{"compound": "Rb2BiSbO4", "space_group": "C2", "method": "r²SCAN+D3(BJ)", "computed band gap [eV]": 2.31}